Ca$_{3}$Ir$_{4}$Al$_{7}$ (C2/m) | r2SCAN | interband contribution to ε$_{2}$ at 3 eV: 11 | interband contribution to ε$_{2}$ at 5 eV: 5.8